Calculated properties

bare (110)-oriented tungsten surface, Ti atom (in I3Ti; bonded to 3 I, and to 4 W of the surface) of reacted TiI4 (split into I3Ti (on W) and I (on W)), areal coverage of 0.88 per square nanometer by PBEsol ΔSCF on r2SCAN+rVV10 geometries (remark: not checked against measurements; other products may be lower; less sure for a transition metal in a compound) → core-level Ti 2p3/2 binding-energy shift (relative to Ti bonded to 4 I in gaseous titanium tetraiodide, after adding the adsorbate-free surface's work function) -3.83 eV
a-In2O3, In atom (bonded to 5 O at 2.09 to 2.21 Å), defect-free, melt-quenched sample 7 by r2SCAN (remark: such values missed their lab check, which had only other elements; a learned potential made the glass) → quadrupole coupling C_Q of ¹¹⁵In 194 MHz, field-gradient asymmetry η 0.89
loss of one H atom from adsorbed C2H4 to the Si/Ti-terminated Ti5Si3(0001) surface, leaving CH2CH* and H* by optB88-vdW//rev-vdW-DF2 (remark: the same calculation in rev-vdW-DF2 missed its lab check; the program warned about an electronic state) → activation barrier from the adsorbed reactant 0.84 eV, energy of the transition state relative to the gas-phase reactant -1.02 eV
Ni2Si [Pnma], Ni vacancy hopping, self-diffusion, cell setting with b < a < c, chemical potentials bounded by the elemental phases or spontaneous vacancy formation, competing compounds not considered by PBEsol on r2SCAN geometries (remark: the same calculation in r2SCAN missed its lab check; diffusion in real samples may be far faster) → activation energy of diffusion with equilibrium vacancies (Ni-rich) 2.36 eV, activation energy of diffusion with equilibrium vacancies (Si-rich) 1.42 eV
indium zinc oxide (amorphous, 2 In per 1 Zn), In atom (bonded to 5 O; to 6 O without the defect; 2.04 Å from the defect) at an O vacancy (charge +2; the missing O was bonded to 3 In; nearest metals In at 2.0 Å, In at 2.0 Å, In at 2.2 Å, In at 3.4 Å and In at 3.4 Å) by LAK on r2SCAN geometries (remark: such values missed their lab check, which had only other elements; a learned potential made the glass) → quadrupole coupling C_Q of ¹¹⁵In -115 MHz
indium gallium oxide (amorphous, 1 In per 2 Ga), Ga atom (bonded to 5 O; 3.56 Å from the defect) at interstitial H (charge +1; as a hydroxyl; nearest metals Ga at 2.3 Å, Ga at 2.4 Å, In at 2.8 Å, Ga at 3.0 Å and Ga at 3.0 Å) by HSE06 on r2SCAN geometries (remark: such values missed their lab check; a learned potential made the glass; the sign means little, as η is near 1) → quadrupole coupling C_Q of ⁷¹Ga -9.6 MHz
gas-phase DEA reaction LaCl3(CO) + e⁻ → LaCl2(CO) + Cl⁻ by ωB97M-V//ωB97X-D3(BJ) (remark: not checked against measurements) → thermochemical threshold energy at 0 K 1.41 eV
monoclinic (P21/c) Hf0.5Zr0.5O2 with Tb on 18.8% of the cation sites and compensating vacancies on 4.69% of the O sites, stress-free, one quasi-random Hf13Zr13Tb6O61 cell by LDA (remark: not checked against measurements) → mean optical permittivity 4.93
HfO2 [Pca21], Si_Hf-Sc_Hf pair, charge -2, spin 1/2, about C1 symmetry, nucleus: Hf with 7 O at 2.09 to 2.23 Å, 3.32 Å from the atom with the most spin by r2SCAN on HSE06 geometries (remark: the electron may be partly the host's own; the isotropic part lacks core polarization) → isotropic ¹⁷⁷Hf hyperfine coupling a 7.76 MHz, axial ¹⁷⁷Hf hyperfine coupling b (A∥ = a + 2b) 0.59 MHz
interstitial H in the subsurface region of the Si-terminated C49 TiSi2(021) surface, axes a < c < b, the most weakly bound atom of an adsorbed layer of 9.8 H atoms/nm² (8 per cell), with the others left on the surface, most stable site up to 2.37 Å deep by rev-vdW-DF2 (remark: the real surface would probably be partly covered by its own adatoms; metastable, as a structure with another adatom moved lies lower) → height of H above the clean surface's top atoms -1.81 Å, distance from H to the nearest Si 1.79 Å, distance from H to the nearest Ti 1.86 Å, distance from H to the nearest H 2.02 Å, distance from H to the nearest other H of the layer 2.02 Å, Bader charge of H -0.58 e
short-circuited TaC(111)/ZnO(0001)/TaC(111) capacitor with a wurtzite film and C-terminated electrodes, monodomain film of 8 cation layers, rocksalt TaC electrodes strained to the film lattice, sharp interfaces, layer index increasing along P by r2SCAN+rVV10 (remark: not checked against measurements) → out-of-plane polar cation-anion offset in cation plane 7 0.66 Å, out-of-plane polar cation-anion offset in cation plane 8 0.70 Å
F-adsorbed Nb(110) (θ = 19.6 F/nm², initially adsorbate-free surface), surface unit cell of 0.92 nm² by r2SCAN+rVV10 (remark: a rebuilt layer, which a real surface needn't reach; from a provisional projection) → mean ICOHP of the intact back bonds to Nb before the modification (surface Nb bonded to 3 F of the added atoms) -2.13 eV, mean ICOHP of the intact back bonds to Nb after the modification (surface Nb bonded to 3 F of the added atoms) -1.79 eV
aqueous cleavage of the Si-O bond of Si(OH)2-O in the ring Si(OH)2O(SiH2O) (a cluster model of strained SiO2) by two HF, 3 additional explicit water molecules, 1 M preassociated etchant, associative pathway by r2SCAN-D4/SMD//B3LYP-D4 (remark: this method missed its lab check) → Gibbs energy barrier at 25 °C (largest rise from the reactants or any minimum reached first) 25.5 kJ/mol, log10 of the Eyring rate per bond in s⁻¹ (25 °C, 1 mol/L of preassociated etchant) 8.3
CaF2 [Fm-3m], Y on Ca's site, net spin 1 μB at charge 0 and 0 μB at charge -1, in a metastable form at charge -1 by r2SCAN (remark: one charge is never the lowest (negative U); one charge would lose its carrier to a band; such barriers missed their lab check, and real ones can be far lower) → classical capture barrier from the configuration-coordinate curves (electron capture at charge 0) 0.48 eV
excess oxygen atom in a-Ti38B25N37, most stable site in one supercell, with Ti atoms at 1.93, 2.04 and 2.08 Å by r2SCAN (remark: a most stable site has a host atom moved to another place, and a lower one may have been missed; a learned potential made the glass) → Bader charge of O -1.28 e, rough partial volume of O 6.4 Å³, largest displacement of a host atom (one of N) 3.44 Å
Ru(0001) surface with a 1/4 ML p(2×2) oxygen adlayer in hcp hollow sites, Co atom (bonded to N and 3 C, and to 3 Ru of the surface) of intact adsorbed Co(CO)3(NO), areal coverage of 0.99 per square nanometer by r2SCAN ΔSCF on r2SCAN+rVV10 geometries (remark: its lab check passed, but had no case like this; its calibration, in a metal, may not carry over; less sure for a transition metal in a compound) → core-level Co 2p3/2 binding energy (from the Fermi level, calibrated to one measured line) 779.85 eV